formula & space group & theory & result \\
\hline
La6Ga2Ge & Immm & DFT (r2SCAN) & net magnetization 0.1 μ_B/atom \\
GeO$_2$N & Pm & r2SCAN+rVV10 & atomic volume 14 Å³/atom \\